1. a-InGaZnO4, O atom (bonded to 2 Ga and 1 Zn; 2.96 Å from the defect) at interstitial H (charge -1; as H on metal; nearest metals Zn at 1.7 Å, Ga at 1.7 Å, Zn at 2.7 Å, Ga at 3.2 Å and Ga at 3.2 Å): r2SCAN (remark: not checked against measurements; a learned potential made the glass; usually not the lowest form at this charge; without the cell's charged background, about 0.2 eV higher per unit of positive charge; with the core hole its sign may differ) initial-state O 1s core-level binding energy shift relative to the O average in the defect-free film 0.36 eV, initial-state chemical shift of the O 1s XPS binding energy from the same atom's defect-free value -0.04 eV